crystal  space group  experiment  method  remark  result
Cs2TlGdO4  R-3m  -  DFT (r2SCAN)  -  cell volume per atom 18.7 Å^3/atom
LiBi2SbO6  R3, #146  -  DFT (r2SCAN)  -  r2SCAN-calculated ε_inf 5.13
AgAuTe  P21/c, #14  -  r²SCAN+rVV10  -  magnetization M 0.00 Bohr magnetons per atom
LaI3  Cmcm  density = 5.6 g/cm³ (orthorhombic, 298 K), cohesive energy = 3.67 eV per atom (heats of formation)  DFT (r2SCAN)  -  density ρ 5.20 g cm⁻³; formation energy with respect to competing phases -176 meV/atom; cohesive energy of the solid 3.70 eV per atom
Cs2Cr2Cl5F  Cc, #9  -  r²SCAN+U+rVV10  -  cell volume per atom 25.4 Å^3/atom
Hf4SnB2Te  P-6m2, #187  -  DFT (r2SCAN)  -  cell volume per atom 18.7 Å^3/atom
EuZr(BO3)2  P-31c, #163  -  DFT (r2SCAN)  the magnetic order is undecided  maximum local magnetic moment 6.77 Bohr magnetons; magnetisation μ0M 0.67 T; ferromagnetic stabilization energy relative to the lowest competing magnetic order 0.0 meV per magnetic atom
Cs4Fe2O3Te2  P-3m1, #164  -  r²SCAN+rVV10  -  theoretical bandgap 1.98 eV
Zr2CS  R-3m, #166  -  DFT (r2SCAN)  -  rigidity modulus 101 GPa; modulus of elasticity in tension 251 GPa
ilmenite-type ZnGeO3  R-3, #148  -  DFT (r2SCAN)  -  ΔHf -1.76 eV per atom
Mg(OH)2·H2O  C2, #5  -  r²SCAN+D3  -  cell volume per atom 7.5 Å^3/atom
FeP2O6  C2/c  -  r²SCAN+U  -  ΔHf -2.29 eV per atom